First-principles data

Q: What does r²SCAN+rVV10 give for one carbon atom on free-standing monolayer hexagonal BN with a Stone–Wales defect (relaxed defect with distinct sides, one designated upper) (remark: not checked against measurements; the atom heals the defect)?
A: The further energy gain over its best ordinary site (at a site where it displaces an atom of the sheet, at coarser settings) is 0.42 eV.